α-cristobalite SiO2(101) with 4.9 single silanols per nm², reaction O-WF5* + BH3 → O-WHF4* + BH2F (ligand swap with a co-reactant; following O-H* + WF6 → O-WF5* + HF; the grafted W is bonded to one O of the surface), 1.63 nm² cell by transition-state theory on r2SCAN+rVV10 (remark: not checked against measurements; a higher saddle may lie on the way; a lower path may exist; the products lie above the transition state) => log10 of the rate of crossing the barrier in s⁻¹ (from the gas at 1 Torr, per free site, 200 °C) 0.9, log10 of the rate of crossing the barrier in s⁻¹ (from the gas at 1 Torr, per free site, 300 °C) 1.0, log10 of the rate of crossing the barrier in s⁻¹ (from the gas at 1 Torr, per free site, 400 °C) 1.0, log10 of the rate constant of crossing the barrier in s⁻¹ (from the adsorbed state, 100 °C) 0.8, log10 of the rate constant of crossing the barrier in s⁻¹ (from the adsorbed state, 200 °C) 3.2, log10 of the rate constant of crossing the barrier in s⁻¹ (from the adsorbed state, 300 °C) 4.8